* gaseous AlF3(thf), name: trifluoro(tetrahydrofuran)aluminium: binary-encounter-Bethe (BEB) theory on Hartree-Fock orbitals with an ωB97M-V threshold (remark: not checked against measurements) σ_ion (total, electron impact, 100 eV) 14.8 Å², σ_ion (total, electron impact, 200 eV) 12.8 Å², σ_ion (total, electron impact, 500 eV) 8.04 Å², σ_ion (total, electron impact, 1000 eV) 5.02 Å²
* gaseous ScCl2Br, name: bromodichloroscandium: binary-encounter-Bethe (BEB) theory on Hartree-Fock orbitals with an ωB97M-V threshold (remark: not checked against measurements; Hartree-Fock's electronic state may differ from DFT's) σ_ion (total, electron impact, 100 eV) 12.4 Å², σ_ion (total, electron impact, 200 eV) 9.56 Å², σ_ion (total, electron impact, 500 eV) 5.49 Å², σ_ion (total, electron impact, 1000 eV) 3.30 Å²
* gaseous Cu(O2CH)2, name: bis(formato)copper: binary-encounter-Bethe (BEB) theory on Hartree-Fock orbitals with an ωB97M-V threshold (remark: not checked against measurements; its ionization threshold is unsure; Hartree-Fock's electronic state may differ from DFT's) σ_ion (total, electron impact, 100 eV) 11.1 Å², σ_ion (total, electron impact, 200 eV) 10.0 Å², σ_ion (total, electron impact, 500 eV) 6.60 Å², σ_ion (total, electron impact, 1000 eV) 4.23 Å²
* gaseous ZrCl3(O2CH), name: trichloro(formato)zirconium: binary-encounter-Bethe (BEB) theory on Hartree-Fock orbitals with an ωB97M-V threshold (remark: not checked against measurements; Hartree-Fock's electronic state may differ from DFT's) σ_ion (total, electron impact, 100 eV) 15.9 Å², σ_ion (total, electron impact, 200 eV) 12.9 Å², σ_ion (total, electron impact, 500 eV) 7.74 Å², σ_ion (total, electron impact, 1000 eV) 4.73 Å²
* gaseous Me2SO2, name: dimethyl sulfone: binary-encounter-Bethe (BEB) theory on Hartree-Fock orbitals with an ωB97M-V threshold (remark: not checked against measurements) σ_ion (total, electron impact, 100 eV) 10.3 Å², σ_ion (total, electron impact, 200 eV) 8.64 Å², σ_ion (total, electron impact, 500 eV) 5.27 Å², σ_ion (total, electron impact, 1000 eV) 3.24 Å²
* gaseous RuF2(CO)2, name: dicarbonyldifluororuthenium: binary-encounter-Bethe (BEB) theory on Hartree-Fock orbitals with an ωB97M-V threshold (remark: not checked against measurements; Hartree-Fock's electronic state may differ from DFT's; a ground state's spin is unsure) σ_ion (total, electron impact, 100 eV) 11.0 Å², σ_ion (total, electron impact, 200 eV) 9.88 Å², σ_ion (total, electron impact, 500 eV) 6.43 Å², σ_ion (total, electron impact, 1000 eV) 4.07 Å²
* gaseous IrF2Cl2, name: dichlorodifluoroiridium: binary-encounter-Bethe (BEB) theory on Hartree-Fock orbitals with an ωB97M-V threshold (remark: not checked against measurements; its ionization threshold is unsure; Hartree-Fock's electronic state may differ from DFT's) σ_ion (total, electron impact, 100 eV) 11.3 Å², σ_ion (total, electron impact, 200 eV) 9.54 Å², σ_ion (total, electron impact, 500 eV) 5.93 Å², σ_ion (total, electron impact, 1000 eV) 3.69 Å²
* gaseous SO2Br2, name: dibromodioxosulfur: binary-encounter-Bethe (BEB) theory on Hartree-Fock orbitals with an ωB97M-V threshold (remark: not checked against measurements) σ_ion (total, electron impact, 100 eV) 11.4 Å², σ_ion (total, electron impact, 200 eV) 9.18 Å², σ_ion (total, electron impact, 500 eV) 5.46 Å², σ_ion (total, electron impact, 1000 eV) 3.33 Å²
* gaseous Br2, name: bromine: binary-encounter-Bethe (BEB) theory on Hartree-Fock orbitals with an ωB97M-V threshold (remark: not checked against measurements) σ_ion (total, electron impact, 100 eV) 7.48 Å², σ_ion (total, electron impact, 200 eV) 5.58 Å², σ_ion (total, electron impact, 500 eV) 3.11 Å², σ_ion (total, electron impact, 1000 eV) 1.85 Å²
* gaseous NFCl, name: chlorofluoronitrogen: binary-encounter-Bethe (BEB) theory on Hartree-Fock orbitals with an ωB97M-V threshold (remark: not checked against measurements) σ_ion (total, electron impact, 100 eV) 5.28 Å², σ_ion (total, electron impact, 200 eV) 4.51 Å², σ_ion (total, electron impact, 500 eV) 2.80 Å², σ_ion (total, electron impact, 1000 eV) 1.74 Å²
* gaseous HfBr4, name: hafnium tetrabromide: binary-encounter-Bethe (BEB) theory on Hartree-Fock orbitals with an ωB97M-V threshold (remark: not checked against measurements; Hartree-Fock's electronic state may differ from DFT's) σ_ion (total, electron impact, 100 eV) 17.6 Å², σ_ion (total, electron impact, 200 eV) 13.3 Å², σ_ion (total, electron impact, 500 eV) 7.50 Å², σ_ion (total, electron impact, 1000 eV) 4.48 Å²
* gaseous MoO2ClI, name: chloroiododioxomolybdenum: binary-encounter-Bethe (BEB) theory on Hartree-Fock orbitals with an ωB97M-V threshold (remark: not checked against measurements; Hartree-Fock's electronic state may differ from DFT's) σ_ion (total, electron impact, 100 eV) 13.1 Å², σ_ion (total, electron impact, 200 eV) 10.5 Å², σ_ion (total, electron impact, 500 eV) 6.26 Å², σ_ion (total, electron impact, 1000 eV) 3.82 Å²
* gaseous NiF(OH), name: fluoro(hydroxo)nickel: binary-encounter-Bethe (BEB) theory on Hartree-Fock orbitals with an ωB97M-V threshold (remark: not checked against measurements; Hartree-Fock's electronic state may differ from DFT's) σ_ion (total, electron impact, 100 eV) 5.58 Å², σ_ion (total, electron impact, 200 eV) 5.22 Å², σ_ion (total, electron impact, 500 eV) 3.59 Å², σ_ion (total, electron impact, 1000 eV) 2.35 Å²
* gaseous ScCl3, name: scandium trichloride: binary-encounter-Bethe (BEB) theory on Hartree-Fock orbitals with an ωB97M-V threshold (remark: not checked against measurements; Hartree-Fock's electronic state may differ from DFT's) σ_ion (total, electron impact, 100 eV) 11.7 Å², σ_ion (total, electron impact, 200 eV) 9.15 Å², σ_ion (total, electron impact, 500 eV) 5.30 Å², σ_ion (total, electron impact, 1000 eV) 3.20 Å²
* gaseous SnF4(NHMe2), name: (dimethylamine)tetrafluorotin: binary-encounter-Bethe (BEB) theory on Hartree-Fock orbitals with an ωB97M-V threshold (remark: not checked against measurements) σ_ion (total, electron impact, 100 eV) 13.2 Å², σ_ion (total, electron impact, 200 eV) 11.7 Å², σ_ion (total, electron impact, 500 eV) 7.43 Å², σ_ion (total, electron impact, 1000 eV) 4.66 Å²
* gaseous TaO2F, name: fluorodioxotantalum: binary-encounter-Bethe (BEB) theory on Hartree-Fock orbitals with an ωB97M-V threshold (remark: not checked against measurements; Hartree-Fock's electronic state may differ from DFT's) σ_ion (total, electron impact, 100 eV) 7.63 Å², σ_ion (total, electron impact, 200 eV) 6.70 Å², σ_ion (total, electron impact, 500 eV) 4.27 Å², σ_ion (total, electron impact, 1000 eV) 2.68 Å²
* gaseous SOF3, name: trifluorooxosulfur: binary-encounter-Bethe (BEB) theory on Hartree-Fock orbitals with an ωB97M-V threshold (remark: not checked against measurements) σ_ion (total, electron impact, 100 eV) 6.20 Å², σ_ion (total, electron impact, 200 eV) 5.80 Å², σ_ion (total, electron impact, 500 eV) 3.88 Å², σ_ion (total, electron impact, 1000 eV) 2.48 Å²
* gaseous Al(OEt)3, name: triethoxoaluminium: binary-encounter-Bethe (BEB) theory on Hartree-Fock orbitals with an ωB97M-V threshold (remark: not checked against measurements) σ_ion (total, electron impact, 100 eV) 22.4 Å², σ_ion (total, electron impact, 200 eV) 18.3 Å², σ_ion (total, electron impact, 500 eV) 11.0 Å², σ_ion (total, electron impact, 1000 eV) 6.70 Å²
* gaseous GeO, name: germanium monoxide: binary-encounter-Bethe (BEB) theory on Hartree-Fock orbitals with an ωB97M-V threshold (remark: not checked against measurements) σ_ion (total, electron impact, 100 eV) 4.60 Å², σ_ion (total, electron impact, 200 eV) 3.66 Å², σ_ion (total, electron impact, 500 eV) 2.16 Å², σ_ion (total, electron impact, 1000 eV) 1.31 Å²
* gaseous CF2BrCF2Br, name: 1,2-dibromotetrafluoroethane: binary-encounter-Bethe (BEB) theory on Hartree-Fock orbitals with an ωB97M-V threshold (remark: not checked against measurements) σ_ion (total, electron impact, 100 eV) 13.0 Å², σ_ion (total, electron impact, 200 eV) 11.1 Å², σ_ion (total, electron impact, 500 eV) 6.92 Å², σ_ion (total, electron impact, 1000 eV) 4.32 Å²
* gaseous IrF2, name: iridium difluoride: binary-encounter-Bethe (BEB) theory on Hartree-Fock orbitals with an ωB97M-V threshold (remark: not checked against measurements; Hartree-Fock's electronic state may differ from DFT's) σ_ion (total, electron impact, 100 eV) 6.85 Å², σ_ion (total, electron impact, 200 eV) 6.09 Å², σ_ion (total, electron impact, 500 eV) 3.94 Å², σ_ion (total, electron impact, 1000 eV) 2.49 Å²
* gaseous ScCl3(AsH3), name: (arsine)trichloroscandium: binary-encounter-Bethe (BEB) theory on Hartree-Fock orbitals with an ωB97M-V threshold (remark: not checked against measurements; Hartree-Fock's electronic state may differ from DFT's) σ_ion (total, electron impact, 100 eV) 16.4 Å², σ_ion (total, electron impact, 200 eV) 12.6 Å², σ_ion (total, electron impact, 500 eV) 7.20 Å², σ_ion (total, electron impact, 1000 eV) 4.32 Å²
* gaseous Hf(NCO)4, name: tetrakis(isocyanato)hafnium: binary-encounter-Bethe (BEB) theory on Hartree-Fock orbitals with an ωB97M-V threshold (remark: not checked against measurements; Hartree-Fock's electronic state may differ from DFT's) σ_ion (total, electron impact, 100 eV) 18.7 Å², σ_ion (total, electron impact, 200 eV) 16.2 Å², σ_ion (total, electron impact, 500 eV) 10.1 Å², σ_ion (total, electron impact, 1000 eV) 6.30 Å²
* gaseous BHMeCl, name: chloro(methyl)borane: binary-encounter-Bethe (BEB) theory on Hartree-Fock orbitals with an ωB97M-V threshold (remark: not checked against measurements) σ_ion (total, electron impact, 100 eV) 7.88 Å², σ_ion (total, electron impact, 200 eV) 6.14 Å², σ_ion (total, electron impact, 500 eV) 3.54 Å², σ_ion (total, electron impact, 1000 eV) 2.13 Å²